Computed values

Q: What does GGA-PBEsol give for Pt₂Si (diplatinum silicide) (space group P-62m) (+2.4% biaxial strain in the (0001) plane)?
A: The density of states within about 0.2 eV of the Fermi level is 0.193 states/eV per atom, the energy relative to the unstrained cell is 8.783 meV/atom and the mean in-plane stress, positive in tension is 4.234 GPa.

Q: What does GGA-PBE give for CuAgO₄ (space group Amm2)?
A: The density of states within about 0.2 eV of the Fermi level is 0.810 states/eV per atom.

Q: What does r²SCAN give for Ni₂Pt₂GeSi₃ (space group Pm) (+1.5% uniaxial strain along [100])?
A: The density of states within about 0.2 eV of the Fermi level is 0.242 states/eV per atom.

Task: estimate the rVV10 result for PbNbCSn (space group R3m).
Answer: density of states within about 0.2 eV of the Fermi level 0.511 states/eV per atom and mean Fermi velocity 6.349 10⁵ m/s

Task: estimate the r2SCAN+rVV10 result for Sn₃CdO₄ (space group P4mm).
Answer: density of states within about 0.2 eV of the Fermi level 0.056 states/eV per atom

Task: estimate the GGA-PBE result for BaLaNi2O6 (space group P4/mmm).
Answer: density of states within about 0.2 eV of the Fermi level 0.724 states/eV per atom, shear modulus (Hill average) 78.28 GPa, Young's modulus (Hill average) 201.6 GPa, elastic constant C11 250.5 GPa, elastic constant C12 112.4 GPa and elastic constant C13 113.3 GPa

Task: estimate the GGA-PBEsol result for Pd₅La (space group P6/mmm) (+3% biaxial strain in the (0001) plane, other dimensions held).
Answer: density of states within about 0.2 eV of the Fermi level 0.901 states/eV per atom

Q: What does rSCAN give for MoTiS₄ (space group P-6m2) (-1% uniaxial strain along [1-100]) (remark: doubtful)?
A: The density of states within about 0.2 eV of the Fermi level is 0.133 states/eV per atom.